a free-standing (111) film of 5 cation layers cut from non-polar orthorhombic (Pbcn) Hf0.5Zr0.5O2, indexed on a 4.9 × 5.7 × 5.2 Å cell, Hf and Zr in alternate planes, with 2 × (O replaced by NH) on each face per 48 Å² cell / r2SCAN+rVV10 (remark: not checked against measurements) / bulk energy difference ΔE, parent phase minus monoclinic (P21/c) phase: 131.9 meV per cation